DFT results

SrMg2Cu (Cmcm) by DFT-r2SCAN (remark: doubtful: the k-mesh, or the interpolation on it, may be too coarse) -> density of states within about 0.2 eV of the Fermi level 0.517 states/eV per atom
Ag3AuBa2Ge4 (P-4m2, #115), P = 1.5 GPa by DFT (LDA) -> density of states within about 0.2 eV of the Fermi level 0.473 states/eV per atom
CGa2LaOs2 (P4/mmm, #123) by DFT-PBEsol -> density of states within about 0.2 eV of the Fermi level 0.522 states/eV per atom
Br2O2Se (P4/mmm, #123), constrained to the TeO2Br2 lattice by DFT-r2SCAN -> density of states within about 0.2 eV of the Fermi level 0.690 states/eV per atom
corundum-type O3V2 (R-3c, #167) by DFT-PBEsol -> density of states within about 0.2 eV of the Fermi level 0.305 states/eV per atom, spin polarisation near the Fermi level 22.94 %, largest spin moment on one atom 1.013 μB; vs expt.: ordered moment = 1.2 μB (for V)
Mo5NbW4 (P4/mmm, #123) by SCAN+rVV10 (remark: doubtful) -> density of states within about 0.2 eV of the Fermi level 0.570 states/eV per atom
SrAu2Ga2 (P4/nmm) by BEEF-vdW -> density of states within about 0.2 eV of the Fermi level 0.439 states/eV per atom
Zr4As3O (Cmmm) by DFT-HSE06 -> density of states within about 0.2 eV of the Fermi level 0.385 states/eV per atom